Simulation summary

crystal; functional; surface formation energy [J/m2]
cubic caesium lead fluoride (110) surface; r2SCAN meta-GGA; 0.10